substrate-free HfO2 film with a thickness of 6 cation layers, cut parallel to the (111) plane of the polar Pca21 crystal, P along c, +P face capped with 1 OH⁻ and −P face with 1 H⁺, 2 Y substituting Hf plus 1 O vacancy per 45 Å² cell, dopants in the top cation layer of the −P face
functional: LDA on r2SCAN+rVV10 geometries
remark: the same calculation in r2SCAN+rVV10 missed its lab check; includes a lasting rearrangement of the host
energy change on moving Y from the middle of the film to this layer (negative if favorable): -0.798 eV per Y

isolated slab with 6 metal-atom layers built from bulk P21/c Hf0.5Zr0.5O2 in the (001) orientation, Hf–Zr plane-alternated film, 2×1 periodicity, bare, 2 Y_Hf and 1 V_O per cell of area 53 Å², dopants in the second cation layer on the lower-vacuum-level side of the undoped film
functional: PBEsol on r2SCAN+rVV10 geometries
remark: the same calculation in r2SCAN+rVV10 missed its lab check
energy change on moving Y from the middle of the film to this layer (negative if favorable): -0.121 eV per Y